Q: What does HSE give for K2Pt4SeS5 (space group Cm, no. 8)?
A: The mean distance from the K site to its 6 nearest neighbours is 3.386 Å.

Q: What does GGA-PBEsol give for K4TiVF10 (space group C2/m, no. 12)?
A: The mean distance from the K site to its 6 nearest neighbours is 2.631 Å.